DFT results

crystal & space group & system & theory & remark & result \\
\hline
Cl on O's site in amorphous In-Ga oxide (In:Ga = 1:1) & - & at an O site originally bonded to Ga at 1.83 Å, In at 2.09 Å, In at 2.10 Å, Fermi level at the conduction band minimum, against ½Cl2 and ½O2 & HISS & a learned potential made the glass; not checked against measurements; one site in one model; includes a lasting rearrangement of the glass & formation energy (charge +1) 1.84 eV \\
N-incorporated SiO$_2$ on Si(110) & - & N dangling bond (backed by two Si) with O in place of the N (charge 0; 0.1 Å into the amorphous SiO2 from the interface; nearest its centre are O at 0.0 Å, Si at 1.6 Å and Si at 1.6 Å) in a stack & PBEsol on HSE06 geometries & atoms' shifts narrowly missed their lab check; one small model of the interface & initial-state Si 2p binding-energy shift caused by the defect (mean over 2 atoms 3.1 Å from the defect's centre) 0.04 eV; initial-state O 1s binding-energy shift caused by the defect (one atom 3.4 Å from the defect's centre) -0.08 eV; initial-state Si 2p binding-energy shift caused by the defect (one atom 3.4 Å from the defect's centre) 0.04 eV; initial-state Si 2p binding-energy shift caused by the defect (mean over 2 atoms 3.6 Å from the defect's centre) 0.02 eV; initial-state O 1s binding-energy shift caused by the defect (one atom 3.7 Å from the defect's centre) 0.03 eV; initial-state Si 2p binding-energy shift caused by the defect (one atom 3.8 Å from the defect's centre, the lower in value of 2 sorts there) -0.16 eV \\
solid Cr(C8H13O3)3 (C8H13O3 has SMILES CC([O-])=CC(=O)OC(C)(C)C) & - & molecular crystal, space group P21/c, 4 formula units per primitive cell, hypothetical packing copied from the Fe analogue & PBE0-D4//rev-vdW-DF2 & the same calculation in rev-vdW-DF2 missed its lab check on differences between like compounds & static sublimation energy (no vibrations) 136.4 kJ/mol; sublimation enthalpy at 298 K (estimated as the static energy minus 2RT) 131.4 kJ/mol; D4 dispersion part of the static sublimation energy 171.1 kJ/mol \\
baddeleyite (zirconia) & - & ($\mathrm{C_{O}}$–$\mathrm{Sc_{Zr}}$) defect complex, in its lowest form at each charge & DD-r²SCAN & not checked against measurements & relaxation volume (charge +1, Fermi level at the valence band top) 3.5 Å³; relaxation volume (charge +1, Fermi level at the conduction band bottom) 3.8 Å³ \\
single gold adatom at an A-type step, with its square microfacet, on Ti(0001) & - & - & transition-state theory on RPBE with PBEsol's prefactor & the same calculation in r2SCAN+rVV10 missed its lab check on barriers & rate per path of descending the step by a hop (25 °C) 310000 s⁻¹; rate per path of descending the step by a hop (100 °C) 6.8e+06 s⁻¹; rate per path of descending the step by a hop (250 °C) 2.3e+08 s⁻¹; rate per path of descending the step by a hop (400 °C) 1.6e+09 s⁻¹ \\
a-GaZnO (Ga:Zn = 1:5) & - & Zn atom (bonded to 4 O; 3.76 Å from the defect) at interstitial H (charge -1; as H on metal; nearest metals Zn at 1.6 Å, Zn at 1.7 Å, Zn at 2.8 Å, Zn at 3.1 Å and Zn at 3.2 Å) & LAK on r²SCAN geometries & such values missed their lab check; a learned potential made the glass; usually not the lowest form at this charge; includes a lasting rearrangement of the glass & quadrupole coupling C_Q of ⁶⁷Zn 46.3 MHz \\
(010)-oriented YF$_3$ surface & - & reaction YI2* + F* + SiI4(g) → YI3* + SiFI3(g) at a top Y atom (originally bonded to 8 F), 1.66 nm² cell & rev-vdW-DF2//r²SCAN+rVV10 & not checked against measurements & reaction energy of the ligand's uptake -0.17 eV \\
the aqueous cleavage of the Si-O bond of Si(CH3)2-O in the ring Si(CH3)2O(SiH2O)3 (a cluster model of a low-k organosilicate) by acid hydrolysis with H3O⁺ & - & 3 further explicit waters, etchant at 1 mol/L, associative path & ωB97M-V/C-PCM//B3LYP-D4 & this method missed its lab check; probably too high, as the hydronium must stay beside the bond & Gibbs energy barrier at 25 °C (largest rise from the reactants or any minimum reached first) 102.6 kJ/mol; log10 of the Eyring rate per bond in s⁻¹ (25 °C, 1 mol/L of etchant) -5.2 \\
GaSb & F-43m & recoiling Ga atom, bonded to 4 Sb, 144-atom cell at 0 K, kicked along [-1 -0.72 0.65], 11° from pointing at a bonded neighbour, on a line that passes 0.5 Å from the Sb atom 2.6 Å ahead, one trajectory after a recoil of 15.7 eV & HSE06 on r²SCAN geometries & not checked against measurements; the pseudopotentials are a few % off in the closest collision & potential energy over the perfect crystal's (at the trajectory's highest frame) 13.42 eV \\
regular Hf-O bond near the HfO$_2$(100) (orthorhombic)/SiO$_2$ (amorphous) interface & - & 0.6 Å into the orthorhombic HfO2 from interface 1, total charge 0, reaction: Hf-O + H2O → Hf-OH + H-O & r²SCAN & one path at one site in one model; a route with other bond changes is lower; only H's modes are counted, with one too many at the saddle; not checked against measurements & zero-point correction to the forward barrier (with hydrogen) -0.017 eV; zero-point correction to the forward barrier (with deuterium) -0.012 eV; zero-point correction to the reverse barrier (with hydrogen) -0.001 eV; zero-point correction to the reverse barrier (with deuterium) -0.001 eV; zero-point correction to the reaction energy (with hydrogen) -0.017 eV; zero-point correction to the reaction energy (with deuterium) -0.012 eV \\
bixbyite indium oxide & - & $\mathrm{Bi_{In}}$ defect, charge +1, spin 1/2, on the In site with 6 O at a mean 2.19 Å, about C2 symmetry, nucleus: In with 6 O at 2.13 to 2.22 Å, 3.89 Å from the atom with the most spin, mean of 2 alike & DD-PBE0 on HSE06 geometries & the isotropic part lacks core polarization & isotropic ¹¹⁵In hyperfine coupling a 16.4 MHz; axial ¹¹⁵In hyperfine coupling b (A∥ = a + 2b) 1.25 MHz \\
Al$_3$Ru$_2$ & I4/mmm & free-standing (110) nanofilm (thickness 1.31 nm), 6 atomic layers, 300 K, current along [1-1-1] & RPBE on rescaled r²SCAN geometries & not checked against measurements & ballistic conductance per width 6.75 G₀/nm; ballistic conductance per cross-sectional area 0.396 ×10¹⁵ S/m²; ratio to the bulk's ballistic conductance per area 1.23; ratio to the bulk's conductivity (at the same constant relaxation time) 0.875 \\
metathesis reaction Sn(C$_2$H$_5$)Cl + Zn(C$_2$H$_5$)$_2$ → Sn(C$_2$H$_5$)$_2$ + Zn(C$_2$H$_5$)Cl in the gas phase & - & - & collision-limit rate theory on ωB97M-V//ωB97X-D3(BJ) & not checked against measurements; no saddle was found, and the real rate may be far lower & log10 of an upper bound on the rate constant in cm³ molecule⁻¹ s⁻¹ (100 °C, high-pressure limit) -10.2; log10 of an upper bound on the rate constant in cm³ molecule⁻¹ s⁻¹ (200 °C, high-pressure limit) -10.2; log10 of an upper bound on the rate constant in cm³ molecule⁻¹ s⁻¹ (300 °C, high-pressure limit) -10.2; log10 of an upper bound on the rate constant in cm³ molecule⁻¹ s⁻¹ (400 °C, high-pressure limit) -10.2 \\
silyl-transfer reaction SnCl$_4$ + Si$_2$Cl$_6$ → Sn(SiCl$_3$)Cl$_3$ + SiCl$_4$ in the gas phase & - & - & PBE0-D3(BJ)//ωB97X-D3(BJ) & not checked against measurements & activation enthalpy at 298 K (from separated reactants, singlet path) 246.6 kJ/mol \\
water attack on cluster-modeled Y$_2$O$_3$ (Y(OH)$_2$(H$_2$O)-OY(OH)$_2$(H$_2$O)) with Y-O bond rupture in aqueous solution & - & 3 further explicit waters, in pure water, hydrolysis & r²SCAN-D4/SMD//B3LYP-D4 & this method missed its lab check; the change with temperature is unreliable; the metal has fewer neighbors than in many solids, so may react far more easily than its film; the metal may hold too few waters; ωB97M-V's barriers on metals are below measured ones; forms with a further bridge, which can be much lower, were left out & log10 of the Eyring rate per bond in s⁻¹ (80 °C, in pure water) 8.1; log10 of the Eyring rate per bond in s⁻¹ (160 °C, in pure water) 8.7 \\
reaction Rh(acac)3* → Rh(acac)2* + acac* on Al/Rh-terminated RhAl(110) & - & acac: acetylacetonate & rev-vdW-DF2 & the barrier may be far too high, as the path may not begin at the reactant's lowest pose; DFT didn't follow the whole path & zero-point correction to the forward barrier -0.05 eV \\
sapphire (alumina) & - & ($\mathrm{C_{Al}}$–$\mathrm{V_{O}}$) defect complex, net spin 1 μB at charge -2 and 0 μB at charge -3, in a metastable form at charge -2 & DD-r²SCAN & it has rearranged away from the named sites; the same atoms are lower as another defect; one charge is never the lowest (negative U); a lower electronic state was found; one vibration describes it poorly; such values missed their lab check & effective phonon energy (charge -2, along the -2/-3 configuration coordinate) 36 meV; Huang Rhys factor (charge -3, from the geometry of charge -2) 100; effective phonon energy (charge -3, along the -2/-3 configuration coordinate) 49 meV; emission width at 0 K (electron capture at charge -2) 0.64 eV \\
Mg on Ga's site with added H near the interface of Si3N4 on the polar faces of GaN & - & 5.9 Å into the GaN from interface 1, the Ga face, (0001), of GaN against Si3N4 & HSE & one site in one model & net spin moment (charge state 0) 0.00 μB \\
single silver adatom at an A-type step, with its square microfacet, on Cu(111) & - & - & transition-state theory on RPBE with r²SCAN+rVV10's prefactor & the same calculation in r2SCAN+rVV10 missed its lab check on barriers; only a scale, as the barrier is under 3 kT & rate per path of hopping along the step's foot (400 °C) 1.3e+11 s⁻¹ \\
a-SiO_x with x = 1.75 (simulation cell: Si$_{40}$O$_{70}$) & - & reaction Si-O + HCl → Si-Cl + H-O of one molecule with one Si-O bond, at one 1.63 Å bond picked as typical, with the attacked Si bonded to 4 O, and the leaving O to 2 Si at an angle of 137° to the bond & r²SCAN on r²SCAN+rVV10 geometries & not checked against measurements; the glass is a bond-switching model & energy of the molecule beside the bond before it reacts (relative to the free gas and the empty glass) 0.02 eV \\
F-43m AlP containing 3.8×10²⁰ cm⁻³ of Ge_P defects (1.56% of P sites) & - & periodic array of neutral dopants, at the undoped r2SCAN lattice, site symmetry 3m, no spin-orbit coupling & r²SCAN & not checked against measurements; another form is close in energy, and other methods may prefer it & magnetic moment per dopant 1 μB; magnetic moment on Ge 0.20 μB; magnetic moment on Ge's neighbors 0.08 μB \\
initially bare GaN(10$\bar{1}$0) after substitution of 2.0 N per nm², each by 3 F & - & removal of one surface atom as GaF3(g), 0.99 nm² cell & HSE06//r²SCAN+rVV10 & not checked against measurements; an upper bound & removal energy (at the easiest site found, with any ligands taken from the surface) 3.80 eV \\
In substituting for P in free-standing puckered monolayer black phosphorus & - & - & r²SCAN+rVV10 & - & most stable charge with Fermi level in mid gap 0.00 e \\
reactant complex of the gas-phase protolysis WHCp2F + HF → WCp2F2 + H2 & - & singlet & ωB97X-D3(BJ) & - & entropy at 298 K and 1 bar relative to the separated reactants -123.0 J/(mol K); F-H distance (additional bond between the two reactants) 1.49 Å; F-H Mayer bond order (additional bond between the two reactants) 0.16; total Hirshfeld charge on the first reactant's atoms 0.17 e \\
HZO (HfZrO$_4$) & Pc & ($\mathrm{Sr_{Hf}}$–$\mathrm{Ta_{Hf}}$) defect complex, polar orthorhombic phase, Hf and Zr in alternate (001) planes, charge -2, spin 1/2, about C1 symmetry & r²SCAN on HSE06 geometries & - & net spin on all the Hf atoms 0.02 electrons; net spin on all the O atoms 0.23 electrons; net spin on all the Sr atoms 0.00 electrons; net spin on all the Ta atoms 0.64 electrons; net spin on all the Zr atoms 0.11 electrons \\
Ge(111), with one H on each top Ge atom & - & etch step (*Ge)3Ge(NH2) + HCl(g) → (*Ge)2GeCl(NH2) + *GeH (HCl breaking the Ge-Ge back bond), 1.25 nm² cell & r²SCAN+rVV10 & - & length of the new Ge-Cl bond in the product 2.23 Å; length of the new Ge-H bond in the product 1.53 Å \\
hydroxylated α-cristobalite SiO$_2$(101) (single silanols, 4.9 OH/nm²) & - & O atom (in C2H6O2Sb; bonded to C and Sb; accepting an H bond from O) of the adsorbed product of the step O-Sb(OEt)2* + H2O → O-Sb(OH)(OEt)* + EtOH (earlier: Sb(OEt)3 binds at O-H and loses OEt as EtOH), coverage 0.61 per nm² & r²SCAN on r²SCAN+rVV10 geometries & the product may have lower forms; less sure, as electrons probably drifted into a level that the hole pulls down & Bader charge of O (with the core hole, counting its charge) -0.71 e; adsorbate's gain of Bader electrons with the core hole (which overstates the charge transfer) 0.15 \\
single manganese adatom on a bare ZrN(100) surface & - & - & RPBE & the same calculation in r2SCAN+rVV10 missed its lab check on metal adatoms; the program warned about an electronic state & adsorption energy from the free atom (negative if bound) -1.462 eV \\
breaking of the Al-As bond in a cluster model of AlAs, AlCl₂(H₂O)-AsH₂, on reaction with HCl in the aqueous phase & - & 3 further explicit waters, etchant at 1 mol/L, its parts already together, a path on which the metal first binds the new group & LC-ωPBE-D3(BJ)/SMD//B3LYP-D4 & this method missed its lab check; includes the metal's uptake of water; the metal may hold too few waters & Gibbs energy of the reactant complex relative to the separated reactants (25 °C) 0.2 kJ/mol; Gibbs energy of the first transition state relative to the separated reactants (H transfer, 25 °C) 12.7 kJ/mol; Gibbs energy of the first intermediate relative to the separated reactants (with the bond whole and no new group other than water on the metal, 25 °C) -87.8 kJ/mol; Gibbs energy of the second transition state relative to the separated reactants (Al-Cl forms, 25 °C) -40.4 kJ/mol; Gibbs energy of the second intermediate relative to the separated reactants (with the bond whole and a new group other than water on the metal, 25 °C) -71.9 kJ/mol; Gibbs energy of the product complex relative to the separated reactants (25 °C) -87.9 kJ/mol \\
LaAlO$_3$ (amorphous) & - & one N2 molecule, at one cell's lowest site, centred 2.39 Å from the nearest atom of the undisturbed glass, closest contact N to Al 2.25 Å & PBE0-D3(BJ) on r²SCAN+rVV10 geometries & not checked against measurements; a learned potential made the glass; bonds of the glass change & solution energy (from the free gas, negative if bound) 0.66 eV \\
adsorbate-free Ru (0001) facet & - & C atom (in C5O5W; bonded to O and W, and to 3 Ru of the surface) of the adsorbed product of the step W(CO)6 → W(CO)5* + CO*, coverage 0.99 per nm² & r²SCAN on r²SCAN+rVV10 geometries & the product may have lower forms & Bader charge of C (ground state) 0.45 e; Bader charge of C (with the core hole, counting its charge) -0.23 e; adsorbate's gain of Bader electrons with the core hole (which overstates the charge transfer) 1.09 \\
TS for the gas-phase reaction WOCl$_4$ + CH$_3$CH(CH$_3$)OH → WO(CH$_3$CH(CH$_3$)O)Cl$_3$ + HCl, a protolysis & - & singlet path & ωB97X-D3(BJ) & - & H-Cl distance (forming bond) 1.50 Å; H-Cl Mayer bond order (forming bond) 0.59 \\